Computed values

Calculations on LaBiFe2O6 (space group R3) with r2SCAN+U, with HSE06's ε∞ yield a highest phonon frequency at Γ with the non-analytical term correction of 676 cm^-1.

With r2SCAN+U, with HSE06's ε∞, we obtain for NiV2O6 (nickel metavanadate) (space group P21/c) a highest phonon frequency at Γ with the non-analytical term correction of 914 cm^-1 and a birefringence in the static limit of 2.90.

With r2SCAN, with HSE06's ε∞, we obtain for Gd2W3O12 (space group P213) a highest phonon frequency at Γ with the non-analytical term correction of 1010 cm^-1 and a negative-permittivity bandwidth in the 770–1250 cm⁻¹ range of 128 cm^-1.

With r2SCAN, with HSE06's ε∞, we obtain for GdB3O6 (space group P-6c2) a highest phonon frequency at Γ with the non-analytical term correction of 1533 cm^-1.

With r2SCAN, with HSE06's ε∞, we obtain for Cr4Ti5GeO18 (space group P1) a highest phonon frequency at Γ with the non-analytical term correction of 857 cm^-1 and a birefringence in the static limit of 2.42.

Calculations on NaFePO4 (sodium iron phosphate) (space group P21/c) with r2SCAN+U, with HSE06's ε∞ yield a highest phonon frequency at Γ with the non-analytical term correction of 1146 cm^-1 and a polar coupling factor 1/ε(∞) − 1/ε(0) of 0.253.

Calculations on delafossite cuprous ferrite with r2SCAN+U, with HSE06's ε∞ yield a highest phonon frequency at Γ with the non-analytical term correction of 706 cm^-1.

With r2SCAN+U, with HSE06's ε∞, we obtain for TiMn2O6 (space group Pnnm) a highest phonon frequency at Γ with the non-analytical term correction of 822 cm^-1 and a birefringence in the static limit of 1.10.

Calculations on CrNa4SbO6 (space group C2) with r2SCAN+U, with HSE06's ε∞ yield a highest phonon frequency at Γ with the non-analytical term correction of 652 cm^-1.

Calculations on RuKO3 (space group P63/mmc) with r2SCAN, with HSE06's ε∞ yield a highest phonon frequency at Γ with the non-analytical term correction of 791 cm^-1 and a maximum principal refractive index n_max of 3.12.

Calculations on LiNbO3-type ScFeO3 (space group R3c) with r2SCAN+U, with HSE06's ε∞ yield a highest phonon frequency at Γ with the non-analytical term correction of 713 cm^-1.

Calculations on MnV5O12 (space group Pm) with r2SCAN+U, with HSE06's ε∞ yield a highest phonon frequency at Γ with the non-analytical term correction of 887 cm^-1 and a maximum principal refractive index n_max of 2.90.

With r2SCAN+U, with HSE06's ε∞, we obtain for CuLuO3 (space group Pnma) a highest phonon frequency at Γ with the non-analytical term correction of 626 cm^-1.

Calculations on stoiberite (V2Cu5O10) with r2SCAN+U, with HSE06's ε∞ yield a highest phonon frequency at Γ with the non-analytical term correction of 1032 cm^-1 and a maximum principal refractive index n_max of 2.22.

Calculations on TiZnCuO4 (space group Imma) with r2SCAN+U, with HSE06's ε∞ yield a highest phonon frequency at Γ with the non-analytical term correction of 698 cm^-1 and a birefringence in the static limit of 7.77.

Calculations on BaCoS2O8 (space group C2/m) with r2SCAN+U, with HSE06's ε∞ yield a highest phonon frequency at Γ with the non-analytical term correction of 1276 cm^-1 and a birefringence in the static limit of 1.17.

With r2SCAN+U, with HSE06's ε∞, we obtain for V4RhCr3Ca8O24 (space group P-1) a highest phonon frequency at Γ with the non-analytical term correction of 791 cm^-1 and a maximum principal refractive index n_max of 2.55.

With r2SCAN+U, with HSE06's ε∞, we obtain for MoTiGdCaO6 (space group P21) a highest phonon frequency at Γ with the non-analytical term correction of 736 cm^-1 and a maximum principal refractive index n_max of 2.50.

With r2SCAN+U, with HSE06's ε∞, we obtain for VCu3O6 (space group Cmc21) a highest phonon frequency at Γ with the non-analytical term correction of 1004 cm^-1 and a maximum principal refractive index n_max of 2.40.

Calculations on NbMoO4 (space group I41md) with r2SCAN+U, with HSE06's ε∞ yield a highest phonon frequency at Γ with the non-analytical term correction of 786 cm^-1.

With r2SCAN+U, with HSE06's ε∞, we obtain for Fe2SrO4 (space group Pnma) a highest phonon frequency at Γ with the non-analytical term correction of 615 cm^-1 and a maximum principal refractive index n_max of 2.29.

With r2SCAN, with HSE06's ε∞, we obtain for UInBa2S6 (space group P21/c) a highest phonon frequency at Γ with the non-analytical term correction of 381 cm^-1 and a maximum principal refractive index n_max of 2.52.

With r2SCAN+U, with HSE06's ε∞, we obtain for Na2CuTiO4 (space group P-1) a highest phonon frequency at Γ with the non-analytical term correction of 731 cm^-1 and a birefringence in the static limit of 3.31.

With r2SCAN+U, with HSE06's ε∞, we obtain for Na9Li3Fe6P8O32 (space group R3) a highest phonon frequency at Γ with the non-analytical term correction of 1128 cm^-1 and a polar coupling factor 1/ε(∞) − 1/ε(0) of 0.276.